At the r2SCAN+rVV10 level, Ca1 Cd1 S1 Se1 in #156 shows a bulk modulus of 42 GPa.

At the r2SCAN+rVV10 level, Bi1 Cl1 F2 in #11 shows a bulk modulus of 56 GPa.